When KScHf2O6 (Pmm2, No. 25) is calculated with PBEsol, the formation energy is -3.22 eV/atom.
We ran PBEsol on Cd3SeTe2 (I-4m2, No. 119) (at 4.5 GPa) and found that its change in volume is -7.923 %.
We ran HSE06@PBE on In2Ga6Se5S3 (P3m1) (at 1 GPa) and found that its calculated band gap is 1.48 eV.
We ran PBEsol on SnGeO4 (Cmmm) (-1.2% uniaxial strain along [010]) and found that its volume is 10.7 Å³/atom.